Computed values

wurtzite gallium mononitride (P6₃mc), pair made of an As-for-N substitution and a Mn-for-Ga substitution, charge +2, spin 1, about C3v symmetry, nucleus: Ga with 3 N at 1.92 Å and 1 As at 2.32 Å, 3.8 Å from the atom with the most spin, mean of 3 alike / r²SCAN on HSE06 geometries (remark: the isotropic part lacks core polarization; in a test radical the isotropic part was over 25% off the all-electron value) / isotropic hf interaction constant a of ⁶⁹Ga: 10.8 MHz / axial hyperfine coupling constant b of ⁶⁹Ga (with A∥ = a + 2b): 1.73 MHz
amorphous In-Zn oxide (In:Zn = 2:1), O atom (bonded to 3 In and 1 Zn; 3.62 Å from the defect) at an O vacancy holding one H (charge +1; as H on metal; the missing O was bonded to 1 In and 2 Zn; nearest metals Zn at 1.9 Å, In at 1.9 Å, Zn at 2.4 Å, In at 3.4 Å and In at 3.5 Å) / DFT-r2SCAN (remark: such values missed their lab check; a learned potential made the glass; the sign means little, as η is near 1) / ¹⁷O C_Q: 0.97 MHz / asymmetry η_Q of the quadrupole coupling tensor: 0.97
SrIrO₃(001)/wz-GaN(0001)/SrIrO₃(001) heterostructure in short circuit with IrO₂ electrode termination at both interfaces, 8 cation planes thick, cubic perovskite SrIrO3 strained to fit the film, single domain / r²SCAN+rVV10 (remark: not checked against measurements; an electrode reconstructed; an interface reacted; sensitive to spin) / electric displacement D at the film center: 132.8 μC/cm²
clean MgO(100) slab, band of the antisymmetric N-C stretch of CH3 bonded to N (one mode per cell) at the reacting site after the step SiMe3(NMe2) → SiMe3* + NMe2*, 1.4 nm² cell / rev-vdW-DF2 (remark: the product may have lower forms) / average length of the bonds undergoing the stretching vibration: 1.441 Å
Co4 cluster adsorbed on the clean (001) surface of monoclinic WO₃, unreacted with the surface / HSE06+D3(BJ)//r²SCAN+rVV10 (remark: the same calculation in r2SCAN+rVV10 missed its lab check; an atom lies within the surface; the heaped form may be barely stable, or a saddle) / energy of the heaped or upright form relative to the flat-lying form: -0.17 eV
HfZrO₄ (hafnium zirconate) (Pc), N-for-O substitution, on the O site with 2 Hf + 1 Zr neighbours at a mean 2.11 Å, net spin 1 μB at charge +2 and 0 μB at charge +1, in a metastable form at charge +2 / DFT-r2SCAN (remark: the host also self-traps holes; such barriers missed their lab check, and real ones can be far lower) / classical hole trapping barrier from configuration-coordinate potential energy curves, defect charge +1 before capture: 0.02 eV / Marcus barrier for hole capture in charge state +1: 0.03 eV
complex formation in water (SO₄²⁻ + [Mo(H₂O)₆]³⁺ ⇌ [Mo(SO₄)(H₂O)₅]⁺ + H₂O), ligand, in any protonation state: sulfate / ωB97M-V/SMD//B3LYP-D4 with 12 explicit outer waters (remark: this method missed its lab check; the method's mean absolute error on like measurements is 2.5 log units) / log K for binding at 25 °C: 9.3 / ΔG°_rxn(25 °C): -53.1 kJ mol⁻¹
amorphous InGaZnO₄ slab bearing 6.9 OH per square nanometer of surface, band of the O-H stretch of OH bonded to Ga (one mode per cell) at the reacting site after the step O-SiH2(NEt2)* + H2O → O-SiH2(OH)* + HNEt2 (earlier: SiH2(NEt2)2 binds at O-H and loses NEt2 as HNEt2), 1.2 nm² cell / r²SCAN+rVV10 (remark: such values missed their lab check in r2SCAN+rVV10; one small patch, and a learned potential made the glass; the product may have lower forms) / wave number (harmonic): 3798 cm⁻¹ / Morse-estimated fundamental ν_01: 3612 cm⁻¹ / vibrational wavenumber in the harmonic approximation with hydrogen exchanged for deuterium: 2765 cm⁻¹
Si0.5Ge0.5(100)-(2×1), with one Cl on each dimer atom, etch step (*Ge)2(*GeCl)SiCl + Cl2(g) → (*Ge)(*GeCl)SiCl2 + *GeCl (Cl2 breaking the Si-Ge back bond), at the Si that starts bonded to Cl at 2.04, Ge at 2.38, Ge at 2.39 and Ge at 2.46 Å, whose 2.39 Å bond breaks, 1.22 nm² cell / rev-vdW-DF2//r²SCAN+rVV10 (remark: not checked against measurements; one random arrangement of the alloy) / product energy relative to the separated reactants: -1.58 eV
amorphous In-Ga oxide (In:Ga = 1:1), In atom (with a share of the trapped electrons; neighbours O at 2.09, 2.11, 2.40 and 2.40 Å; nearest metal In at 2.80 Å; 2.63 Å from the defect) at interstitial H (charge -1; as a hydroxyl; nearest metals In at 2.5 Å, In at 2.5 Å, In at 2.6 Å, In at 2.8 Å and Ga at 3.0 Å) / LAK on r²SCAN geometries (remark: such values missed their lab check, which had only other elements; a learned potential made the glass; metals trap two of the electrons, and in HSE06 such forms are almost never as stable as charge +1; includes a lasting rearrangement of the glass) / ¹¹⁵In quadrupolar coupling constant C_Q: 364 MHz / asymmetry η_Q of the quadrupole coupling tensor: 0.86
lone Sb adatom on TiN(111) with O filling all the sites that the next N layer would occupy / RPBE (remark: the same calculation in r2SCAN+rVV10 missed its lab check on barriers; an idealized termination) / lowest hopping diffusion barrier: 0.245 eV
amorphous As2Se3, one He atom, at one cell's bottleneck, centred 2.08 Å from the nearest atom of the undisturbed glass, closest contact He to Se 2.61 Å / PBE0-D3(BJ) on r²SCAN+rVV10 geometries (remark: not checked against measurements; a learned potential made the glass; a lower path may be missing) / E_a for permeation (highest transition state on the easiest route through the glass vs. the free gas): 0.49 eV / E_a for diffusion (highest transition state on the easiest route through the glass vs. the most stable site): 0.49 eV
reactant complex of the gas-phase ligand exchange Pt(CH3)2(cod) + Al(CH3)2Cl → Pt(CH3)(cod)Cl + Al(CH3)3, singlet; cod: 1,5-cyclooctadiene / ωB97X-D3(BJ) / Pt–C distance (bond broken in the reaction): 2.05 Å / Pt–C Mayer BO (bond cleaved in the reaction): 0.98 / Al–Cl distance (bond broken in the reaction): 2.18 Å / Al–Cl Mayer BO (bond cleaved in the reaction): 0.93 / separation of the platinum and chlorine atoms between which the reaction forms a bond: 3.66 Å / Pt–Cl Mayer BO (bond made in the reaction): 0.03
gaseous In(SH)3, name: tris(sulfanyl)indium / G0W0@ωB97X-D3(BJ)//ωB97X-D3(BJ) (remark: not checked against measurements) / binding energy of occupied level 8 counted down from the HOMO, degenerate levels counted once: 22.6 eV / binding energy of occupied level 9 counted down from the HOMO, degenerate levels counted once: 25.3 eV / binding energy of occupied level 10 counted down from the HOMO, degenerate levels counted once: 25.4 eV
(100) surface of HfF₄, ligand transfer F* + Al(CH3)3 → CH3* + AlF(CH3)2, which hands CH3 to a top Hf atom (originally bonded to 6 F; already with 1 CH3 in place of as many F), 1.52 nm² cell / ωB97M-V//r²SCAN+rVV10 (remark: r2SCAN+rVV10 missed its lab check on barriers; a higher saddle may lie on the way; a lower path may exist; the saddle may be that of another motion) / activation energy from the adsorbed state: 0.48 eV / transition-state energy vs. reactants at infinite separation: -0.68 eV / reverse barrier from the adsorbed products: 0.80 eV
transition state of the gas-phase ligand metathesis of SiH₃I with AlH₃ yielding SiH₄ and AlH₂I, singlet path / ωB97X-D3(BJ) / absolute frequency of the imaginary mode: 251 cm⁻¹ / d(Si–Al) of the additional bond between the reactants: 2.98 Å / Mayer bond order of the additional Si–Al bond between the two reactants: 0.20 / Hirshfeld group charge Q of the atoms originating from the first reactant: 0.07 e